Computed values

1. C, point defect N_C in a sheet, 1-in-32 replacement: PBE+D4 (remark: doubtful: the moment doesn't fit the electron count, so bands are partly filled on this k-mesh) calculated highest occupied to lowest unoccupied eigenvalue gap 0.000 eV
2. PbGeCSi in R3m, (11-20) surface, 3.8 Å film: PBE (remark: doubtful: it includes the strain energy of another functional's geometry) surface energy 0.7 J/m^2
3. Ti₂NbVO₈ in P1: r²SCAN maximum atom-resolved spin moment 1.204 μB
4. MoSeTe in P63mc: rev-vdW-DF2 GH 33.68 GPa, Young's modulus (Voigt–Reuss–Hill average) 81.18 GPa, elastic stiffness constant C11 149.8 GPa, elastic stiffness constant C12 35.31 GPa, elastic stiffness constant C13 12.90 GPa
5. CaPtGa in Pnma, (010) surface, 4.4 Å film: r²SCAN E_vac − EF 2.6 eV
6. MgCd₃Zn₄O₈ in R3̄m: SevenNet-l3i5 (machine-learned potential) MgZnO₂–CdZnO₂ mixing energy (R3̄m endmembers as reference) 30.66 meV/atom
7. Cd2HgSSe2 in Imm2, (100) surface, 6.4 Å film: PBE+D3 valence band maximum below the vacuum level 5.6 eV
8. AuHg₃S₂ in Pmma: PBE+D3(BJ) calculated E_gap 0.0 eV
9. Heusler TiAlRu2 in Fm-3m, (110) surface, 6.4 Å film: PBE (remark: doubtful: it includes the strain energy of another functional's geometry) surface energy 2.3 J/m^2
10. hcp In, point defect Hg_In, 1-in-36 replacement: PBE density of electronic states g(E) within roughly 0.4 eV on either side of the Fermi level 0.499 states/eV per atom
11. α-NaS, (101̄0) surface, 11.0 Å thick layer: PBE0@PBE CBM depth below vacuum 2.6 eV
12. WMoN₂ in P3m1, point defect Mn_Mo, doped with 25% manganese: r²SCAN+rVV10+SOC (remark: doubtful) density of electronic states g(E) within roughly 0.4 eV on either side of the Fermi level 0.513 states/eV per atom
13. MoWS3Se in P3m1: PBE+D3(BJ) unit-cell edge length a 3.182 angstrom, lattice constant c 24.52 angstrom
14. SrMg2Sb2 in P-3m1, Al substituting for Mg, 1 in 12: PBEsol (remark: doubtful) cell spin magnetic moment 0.241 μB, maximum atom-resolved spin moment 0.005 μB
15. trigonal Se in P3121, neutral Se vacancy, 27-atom cell, from the pure elements: PBE+D3 (remark: doubtful: it includes the strain energy of another functional's geometry) E_f 1.3 eV
16. α-SnO, sheet, layer count 2: rev-vdW-DF2 CBM depth below vacuum 3.6 eV; vs experiment: SnO (P4/nmm): electron affinity 3.8 eV (printed film about 4 nm thick, UPS)
17. TiMoN2 in P-3m1, O substituting for N, 1 in 18: PBE density of electronic states g(E) within roughly 0.4 eV on either side of the Fermi level 0.314 states/eV per atom
18. L10 NiCu, (110) surface, 14.2 Å thick layer: BLYP surface energy 1.6 J/m^2
19. MgTiO₃, (0001) film, t ≈ 9 Å, outermost Ti atoms replaced with Ge: PBE CBM depth below vacuum 3.7 eV
20. PbF₄ in I4/mmm: r²SCAN+D3(BJ) me* 0.66 m_0
21. HfTiO₄ in P4̄2₁m, (100) surface, 7.1 Å thick layer: PBEsol CBM depth below vacuum 5.2 eV
22. MgZnSSe in P3m1, (112̄0) surface, 4.0 Å thick layer: HSE06@PBE calculated E_gap 4.1 eV
23. GaNbO₄ in C2/m, (001) surface, 6.3 Å thick layer: optB88-vdW valence band maximum below the vacuum level 7.2 eV
24. PbSnO₂ in P4mm, sheet, layer count 3: LDA (remark: doubtful) valence band maximum below the vacuum level 5.6 eV